Calculated properties

Crystal	Space group	System	Theory	Remark	Result
tetragonal PtRh(110) surface	P4/mmm	film thickness 11.6 Å	PBEsol	-	mean distance to the nearest neighbour 2.684 Å; distance between the film's outermost nuclei 9.524 Å; shortest distance between two atoms 2.664 Å
rhombohedral zinc germanium nitride(10-10) surface	R-3m	film thickness 4.3 Å	PBE	-	mean distance to the nearest neighbour 1.903 Å; distance between the film's outermost nuclei 5.174 Å; shortest distance between two atoms 1.806 Å
marcasite iron ditelluride(010) surface	-	film thickness 6.2 Å	PBEsol	-	mean distance to the nearest neighbour 2.511 Å; distance between the film's outermost nuclei 5.210 Å; shortest distance between two atoms 2.498 Å
orthorhombic chromium tantalate(100) surface	Cmmm	film thickness 13.0 Å	PBE	-	mean distance to the nearest neighbour 1.924 Å; distance between the film's outermost nuclei 12.37 Å; shortest distance between two atoms 1.830 Å
SrCd	-	(110) film, about 11 Å thick, with La for the outermost Sr	PBEsol	-	mean distance to the nearest neighbour 3.290 Å; height between the outermost atoms 8.240 Å; distance from a replaced site to the nearest atom of the rest of the film 3.208 Å
zinc sulfide	-	(10-10)-oriented slab, ~13 Å thick, outermost S replaced by O	PBE	-	mean distance to the nearest neighbour 2.196 Å; height between the outermost atoms 9.974 Å; distance from a replaced site to the nearest atom of the rest of the film 1.884 Å
rhombohedral BiSbSe3	R3m	2D sheet, 3 layers thick	PBE+D3(BJ)	-	mean distance to the nearest neighbour 2.860 Å; height between the outermost atoms 25.87 Å; mean spacing of the layers 9.463 Å
tetragonal AgCuIn4(100) surface	I422	film thickness 13.5 Å	PBEsol	-	mean distance to the nearest neighbour 2.739 Å; distance between the film's outermost nuclei 12.26 Å; shortest distance between two atoms 2.674 Å
Cu2Sb-type MnAlGe	P4/nmm	(100) surface, 7.8 Å film	PBE	-	mean distance to the nearest neighbour 2.513 Å; distance between the film's outermost nuclei 6.223 Å; shortest distance between two atoms 2.474 Å
orthorhombic titanium dioxide(010) surface	Pnma	film thickness 5.6 Å	PBEsol	-	mean distance to the nearest neighbour 1.805 Å; distance between the film's outermost nuclei 4.980 Å; shortest distance between two atoms 1.799 Å
trigonal ordered Cd0.5Zn0.5Te(11-20) surface	P3m1	film thickness 4.4 Å	PBEsol	-	mean distance to the nearest neighbour 2.601 Å; distance between the film's outermost nuclei 2.900 Å; shortest distance between two atoms 2.554 Å
tetragonal ferrous chloride(100) surface	P42/mnm	film thickness 14.9 Å	PBE	not the ground state	mean distance to the nearest neighbour 2.412 Å; distance between the film's outermost nuclei 14.37 Å; shortest distance between two atoms 2.356 Å
B2 CoGa(110) surface	-	film thickness 6.1 Å	PBE	-	mean distance to the nearest neighbour 2.466 Å; distance between the film's outermost nuclei 4.395 Å; shortest distance between two atoms 2.420 Å
orthorhombic NiPtV(010) surface	Imm2	film thickness 9.1 Å	PBE	-	mean distance to the nearest neighbour 2.527 Å; distance between the film's outermost nuclei 7.356 Å; shortest distance between two atoms 2.473 Å
β-copper pyrophosphate(110) surface	-	film thickness 5.2 Å	PBE	-	mean distance to the nearest neighbour 1.616 Å; distance between the film's outermost nuclei 3.948 Å; shortest distance between two atoms 1.542 Å
Al2CS	R-3m	(11-20) surface, 6.4 Å film	PBE	-	mean distance to the nearest neighbour 2.088 Å; distance between the film's outermost nuclei 5.209 Å; shortest distance between two atoms 1.974 Å
tetragonal N2ScY(110) surface	P4/mmm	film thickness 4.7 Å	PBEsol	-	mean distance to the nearest neighbour 2.177 Å; distance between the film's outermost nuclei 2.428 Å; shortest distance between two atoms 2.043 Å
RhCo	P-6m2	(11-20) surface, 6.6 Å film	PBE	-	mean distance to the nearest neighbour 2.484 Å; distance between the film's outermost nuclei 5.292 Å; shortest distance between two atoms 2.402 Å
Mo2S3Te3W	-	2D sheet	PBE	-	mean distance to the nearest neighbour 2.527 Å; height between the outermost atoms 3.379 Å; lattice constant a 5.835 Å; mean distance from W to its 6 nearest neighbours 2.580 Å; mean distance from Mo to its 6 nearest neighbours 2.582 Å
indium nitride	-	(110)-oriented slab, ~8 Å thick, outermost In replaced by Sc	PBEsol	-	mean distance to the nearest neighbour 2.187 Å; height between the outermost atoms 6.452 Å; distance from a replaced site to the nearest atom of the rest of the film 2.107 Å
orthorhombic molybdenum diphosphide(010) surface	Cmc21	film thickness 5.6 Å	r2SCAN	-	mean distance to the nearest neighbour 2.276 Å; distance between the film's outermost nuclei 4.509 Å; shortest distance between two atoms 2.183 Å
CuAl3	Pm-3m	(111) surface, 9.0 Å film	PBEsol	-	mean distance to the nearest neighbour 2.667 Å; distance between the film's outermost nuclei 6.773 Å; shortest distance between two atoms 2.624 Å
covellite copper(II) sulfide(0001) surface	-	film thickness 21.6 Å	PBEsol	-	mean distance to the nearest neighbour 2.197 Å; distance between the film's outermost nuclei 18.87 Å; shortest distance between two atoms 2.109 Å
CdLa	-	(110)-oriented slab, ~11 Å thick, outermost Cd replaced by Mg	PBEsol	-	mean distance to the nearest neighbour 3.284 Å; height between the outermost atoms 8.524 Å; distance from a replaced site to the nearest atom of the rest of the film 3.367 Å
tetragonal Mo3Nb2(110) surface	I4/mmm	film thickness 9.0 Å	r2SCAN	-	mean distance to the nearest neighbour 2.675 Å; distance between the film's outermost nuclei 6.792 Å; shortest distance between two atoms 2.621 Å
monoclinic CNTi2V2(100) surface	C2/m	film thickness 10.2 Å	PBEsol	-	mean distance to the nearest neighbour 1.987 Å; distance between the film's outermost nuclei 9.549 Å; shortest distance between two atoms 1.912 Å
cubic gold(111) surface	Fm-3m	film thickness 14.5 Å	PBE	-	mean distance to the nearest neighbour 2.950 Å; distance between the film's outermost nuclei 12.11 Å; shortest distance between two atoms 2.949 Å
Sn2GeSe6	R-3	sheet, 3 layers	PBE+D3(BJ)	-	mean distance to the nearest neighbour 2.618 Å; height between the outermost atoms 15.07 Å; mean spacing of the layers 5.970 Å
monoclinic Cl2Ni3P2(010) surface	C2/m	film thickness 7.9 Å	PBE	-	mean distance to the nearest neighbour 2.194 Å; distance between the film's outermost nuclei 7.905 Å; shortest distance between two atoms 2.141 Å
hexagonal Cd3Sc(0001) surface	P63/mmc	film thickness 7.2 Å	r2SCAN	-	mean distance to the nearest neighbour 3.057 Å; distance between the film's outermost nuclei 5.034 Å; shortest distance between two atoms 3.023 Å
trigonal MoNTi(11-20) surface	P3m1	film thickness 6.0 Å	PBEsol	-	mean distance to the nearest neighbour 1.993 Å; distance between the film's outermost nuclei 4.428 Å; shortest distance between two atoms 1.929 Å
hcp nickel(0001) surface	-	film thickness 10.2 Å	PBE	-	mean distance to the nearest neighbour 2.472 Å; distance between the film's outermost nuclei 8.116 Å; shortest distance between two atoms 2.470 Å